Calculated properties

Pb2SbVO6 (Pmm2) was studied in DFT-PBEsol, where its atomic volume equals 13 Å^3/atom.